Compound  Space group  Theory  Remark  Total magnetic moment per atom [μB/atom]
CNb$_{2}$Se$_{2}$  R$\bar{3}$m, no. 166  r2SCAN+rVV10  -  0.00
Al$_{2}$Li$_{3}$P$_{2}$Sr$_{3}$  R3m, no. 160  r²SCAN  -  0.06
Ge$_{2}$PtRh  Pmn2$_{1}$, no. 31  r²SCAN  -  0.00
HLiO  P4/nmm, no. 129  r²SCAN  -  0.00
CaPd$_{6}$Sn  Fm$\bar{3}$m, no. 225  r²SCAN  -  0.00
CoNdSi$_{2}$  Cmcm, no. 63  r²SCAN  4f moments left out  0.00
KO$_{5}$SeV  P2$_{1}$/c, no. 14  r²SCAN  -  0.00
Ca₃NdNi₄  P6̄m2  r²SCAN  4f moments left out; the magnetic order is undecided  0.00
GaAlPS  R3m  r2SCAN+rVV10  -  0.00
LaPtSr  Cmcm, no. 63  GGA-PBE  -  0.00
ordered Na$_{0.5}$Li$_{0.5}$Cl  R$\bar{3}$m, no. 166  r²SCAN  -  0.00
BNa$_{3}$S$_{3}$  C2/c, no. 15  r²SCAN  -  0.00
AlMg$_{3}$P$_{3}$  P2$_{1}$/c, no. 14  r²SCAN  -  0.00
SbTi$_{2}$  I4/mmm, no. 139  r2SCAN+rVV10  -  0.00
MoN$_{4}$Si$_{2}$  P6$_{3}$/mmc, no. 194  r2SCAN+rVV10  -  0.00
Y2B2Br  P-6m2  r²SCAN  -  0.00